zircon-type hafnium silicate, (H_i–La_Hf) defect complex, charge 0, atom: Si with 4 O at 1.58 to 1.70 Å, 2.2 Å from the defect by r2SCAN ΔSCF (remark: such values missed their lab check; the frozen core may make Si's shifts 10 to 20% too large) -> core-level Si 2p binding-energy shift (relative to the perfect crystal) 0.45 eV, initial-state part of the Si 2p shift (relative to the perfect crystal) 0.40 eV, final-state (screening) part of the Si 2p shift (relative to the perfect crystal) 0.05 eV
model structure 4 for the SiO2-on-Si(001) system, Si atom (bonded to 1 F at 1.57 Å and 3 O at 1.61 to 1.62 Å; bonded to the added F; 3.4 Å into the amorphous SiO2 from the interface) at a Si dangling bond (backed by three O) with added F (charge 0; 2.6 Å into the amorphous SiO2 from the interface) in a stack by PBEsol ΔSCF on HSE06 geometries (remark: atoms' shifts narrowly missed their lab check; one small model of the interface; the frozen core made Si's shifts 12% too large in test molecules; includes this model's interface dipole) -> core-level Si 2p binding-energy shift (relative to the mean line inside the Si without the defect) 3.84 eV, initial-state part of the Si 2p shift (relative to the mean line inside the Si without the defect) 1.43 eV, final-state (screening) part of the Si 2p shift (relative to the mean line inside the Si without the defect) 2.41 eV
SiO2/4H-SiC structure with polar interfaces, Si atom (bonded to 3 C at 1.86 to 1.88 Å and 1 S at 2.27 Å; bonded to the added S; 0.8 Å into the 4H-SiC from the interface at the Si face (0001) of 4H-SiC) at a Si dangling bond (backed by three C) with added SH (charge +1; spin moment 1 μB; 0.7 Å into the amorphous SiO2 from the interface at the Si face (0001) of 4H-SiC) in a stack by HSE06 ΔSCF (remark: atoms' shifts narrowly missed their lab check; one small model of the interface; the mean of any spin-split line; the frozen core made Si's shifts 12% too large in test molecules) -> core-level Si 2p binding-energy shift (relative to the mean line inside the 4H-SiC without the defect) 1.29 eV